Simulation summary

NiSi [Pnma], randomly placed Ru atoms on Ni sites, 3.1 per 100 lattice sites, or 6% of the Ni sites; DFT (PBEsol); minimum interatomic distance r$_{min}$ for Ru-Ru pairs 2.80 Å; d$_{min}$(Ru–Ni) 2.67 Å; d$_{min}$(Ru–Si) 2.30 Å; minimum interatomic distance r$_{min}$ for Ni-Ni pairs 2.59 Å; d$_{min}$(Ni–Si) 2.20 Å; minimum interatomic distance r$_{min}$ for Si-Si pairs 2.57 Å